First-principles data

With GGA-PBEsol, we obtain for NbPt2 (space group Fd-3m) (on the lattice of NbNi2) a density of states within about 0.2 eV of the Fermi level of 0.750 states/eV per atom, a shear modulus (Hill average) of 321.8 GPa, a Young's modulus (Hill average) of 852.8 GPa, an elastic constant C11 of 1126 GPa, an elastic constant C12 of 655.8 GPa and an elastic constant C44 of 396.9 GPa.
Calculations on SrAgAl<sub>3</sub>Ga<sub>3</sub> (space group P4mm, no. 99) with AM05 (remark: doubtful) yield a density of states within about 0.2 eV of the Fermi level of 0.243 states/eV per atom.
With SCAN, we obtain for Mg<sub>3</sub>La<sub>3</sub>Pt<sub>2</sub>Ni (space group P-62m, no. 189) a density of states within about 0.2 eV of the Fermi level of 0.752 states/eV per atom.
Calculations on VMo<sub>3</sub> (space group Fm-3m, no. 225) (at 2.5 gigapascals) with r²SCAN yield a density of states within about 0.2 eV of the Fermi level of 0.502 states/eV per atom and a mean Fermi velocity of 6.790 10⁵ m/s.
Calculations on Sc4SnSe3 (space group Cmmm) (-2.25% biaxial strain in the (010) plane, other dimensions held) with GGA-PBEsol yield a density of states within about 0.2 eV of the Fermi level of 0.452 states/eV per atom, an energy relative to the unstrained cell of 15.72 meV/atom and a mean in-plane stress, positive in tension of -5.727 GPa.
With DFT-LDA, we obtain for La2Au6Al (space group P-3m1) (+1.6% uniaxial strain along [0001]) a density of states within about 0.2 eV of the Fermi level of 0.452 states/eV per atom.
With AM05, we obtain for Cu<sub>2</sub>RhAl<sub>3</sub> (space group P4/mmm, no. 123) (at the lattice parameters of Ru<sub>2</sub>RhAl<sub>3</sub>) a density of states within about 0.2 eV of the Fermi level of 0.328 states/eV per atom.
With DFT-LDA, we obtain for Ti<sub>4</sub>Ni<sub>3</sub> (space group P6/mmm, no. 191) a density of states within about 0.2 eV of the Fermi level of 0.943 states/eV per atom.
With SG4, we obtain for WRu5 (space group P-62m) a density of states within about 0.2 eV of the Fermi level of 0.759 states/eV per atom.
With rSCAN, we obtain for NiAuSn<sub>6</sub> (space group R-3, no. 148) a density of states within about 0.2 eV of the Fermi level of 0.403 states/eV per atom.
Calculations on Cs2LiVI6 (space group P-3m1) (+2% uniaxial strain along [0001]) with GGA-PBEsol yield a density of states within about 0.2 eV of the Fermi level of 0.671 states/eV per atom, a spin polarisation near the Fermi level of 100 %, a largest spin moment on one atom of 1.871 μB, an energy relative to the unstrained cell of 1.059 meV/atom and a uniaxial stress, positive in tension of 0.424 GPa.
Calculations on HfPdCu (space group I4mm, no. 107) with DFT-LDA yield a density of states within about 0.2 eV of the Fermi level of 0.412 states/eV per atom and a mean Fermi velocity of 4.860 10⁵ m/s.
With r²SCAN, we obtain for rutile-type PdF<sub>2</sub> (Pnnm before geometry optimization) a density of states within about 0.2 eV of the Fermi level of 0.853 states/eV per atom and an energy relative to the rutile structure of -0.010 meV/atom.
Calculations on K<sub>2</sub>CrCl<sub>2</sub>Br<sub>2</sub> (space group I4/mmm, no. 139) with r²SCAN+SOC yield a density of states within about 0.2 eV of the Fermi level of 0.148 states/eV per atom, a largest spin moment on one atom of 3.809 μB and a largest orbital moment on one atom, in size of 0.017 μB.
With DFT-LDA, we obtain for Ru<sub>7</sub>Co (space group Fm-3m, no. 225) (under biaxial strain of -1.6% in the (001) plane) a density of states within about 0.2 eV of the Fermi level of 1.002 states/eV per atom, an energy relative to the unstrained cell of 12.64 meV/atom and a mean in-plane stress, positive in tension of -9.884 GPa.
Calculations on Au<sub>2</sub>Se (space group P-3m1, no. 164) with DFT-LDA yield a density of states within about 0.2 eV of the Fermi level of 0.554 states/eV per atom and a mean Fermi velocity of 8.362 10⁵ m/s.
Calculations on Ta<sub>5</sub>WV<sub>4</sub> (space group P4/mmm, no. 123) with GAM yield a density of states within about 0.2 eV of the Fermi level of 1.500 states/eV per atom.
With AM05, we obtain for InGa<sub>2</sub>AlP<sub>2</sub>N<sub>2</sub> (space group P2, no. 3) a density of states within about 0.2 eV of the Fermi level of 0.069 states/eV per atom.
With optB88-vdW, we obtain for LaPtPb<sub>2</sub>Si (space group I4mm, no. 107) (-1.2% uniaxial strain parallel to [110]) a density of states within about 0.2 eV of the Fermi level of 0.428 states/eV per atom, an energy relative to the unstrained cell of 0.663 meV/atom and a uniaxial stress, positive in tension of -0.673 GPa.
With HSE12s, we obtain for V<sub>2</sub>CTe (space group P6<sub>3</sub>/mmc, no. 194) a density of states within about 0.2 eV of the Fermi level of 0.422 states/eV per atom.
Calculations on Fe2PtNiN (space group P4/mmm, tetragonal) (P = 10 GPa) with PBEsol+SOC yield a density of states within about 0.2 eV of the Fermi level of 0.850 states/eV per atom, a largest spin moment on one atom of 2.531 μB and a largest orbital moment on one atom, in size of 0.111 μB.
Calculations on Ni<sub>3</sub>O<sub>4</sub> (space group Cmmm, no. 65) (under biaxial strain of +1.5% in the (001) plane) with MS-PBEl yield a density of states within about 0.2 eV of the Fermi level of 0.781 states/eV per atom.
With SCAN+rVV10, we obtain for Ca<sub>2</sub>ScPd<sub>4</sub>Ge<sub>3</sub> (space group P-4m2, no. 115) a density of states within about 0.2 eV of the Fermi level of 0.439 states/eV per atom.
With N12, we obtain for Co<sub>5</sub>Ni<sub>2</sub> (space group C2/m, no. 12) a density of states within about 0.2 eV of the Fermi level of 1.041 states/eV per atom, a spin polarisation near the Fermi level of -71.71 % and a largest spin moment on one atom of 1.569 μB.